[r²SCAN+rVV10 with HSE06 band edges] CaAl2Si2-type Cd2BaAs2, native arsenic interstitial (remark: further charges may be stable): (0/1-) charge transition level above the VBM = 0.56 eV, (0/1-) charge transition level below the CBM = 0.42 eV
[r²SCAN with HSE06 band edges] InScCu2O4 (P-3m1), nitrogen substituting for oxygen, site 2d at 1/3 2/3 0.41 (remark: further charges may be stable): (0/1-) charge transition level above the VBM = 0.62 eV, (0/1-) charge transition level below the CBM = 1.49 eV
[DFT-HSE06] anatase TiO2, fluorine–aluminum defect pair (F_O–Al_Ti): (1+/0) charge transition level above the VBM = 0.64 eV, (1+/0) charge transition level below the CBM = 3.01 eV
[DFT-HSE06] HgCu2GeTe2Se2 (C2), fluorine substituting for tellurium: (1+/0) charge transition level above the VBM = 0.42 eV, (1+/0) charge transition level below the CBM = 0.00 eV
[r²SCAN with HSE06 band edges] Cu2BiLaO2S2 (P4mm), fluorine substituting for oxygen (remark: further charges may be stable): (1+/0) charge transition level above the VBM = 1.42 eV, (1+/0) charge transition level below the CBM = 0.00 eV
[DFT-HSE06] Y3ONS2 (C2/m), sulfur on the nitrogen site (remark: further charges may be stable): (1+/0) charge transition level above the VBM = 3.16 eV, (1+/0) charge transition level below the CBM = 0.07 eV
[r²SCAN+rVV10 with HSE06 band edges] Mg2BrCl3 (R-3m), Br on Cl's site: (1+/0) charge transition level above the VBM = 0.80 eV, (1+/0) charge transition level below the CBM = 5.72 eV
[DFT-r2SCAN] CaF2 (Fm-3m), La on Ca's site next to a vacancy of F (remark: La_Ca–v_F(+2) is lower with its parts further apart): (2+/1+) charge transition level above the VBM = 5.42 eV
[DFT-HSE06] chalcopyrite SnCdAs2, indium substituting for cadmium (remark: further charges may be stable): (1+/0) charge transition level above the VBM = 0.28 eV, (1+/0) charge transition level below the CBM = 0.00 eV
[DD-RSH-CAM] AgAl3As2Te2 (P-4m2), Ag vacancy: (0/1-) charge transition level above the VBM = 0.09 eV, (0/1-) charge transition level below the CBM = 1.63 eV
[DFT-HSE06] ScAgS2 (P-3m1), chlorine substituting for sulfur (remark: further charges may be stable): (1+/0) charge transition level above the VBM = 1.92 eV, (1+/0) charge transition level below the CBM = 0.01 eV
[DFT-HSE06] Bi2O3 (P-421c), interstitial H: (1+/0) charge transition level above the VBM = 2.68 eV, (1+/0) charge transition level below the CBM = 0.00 eV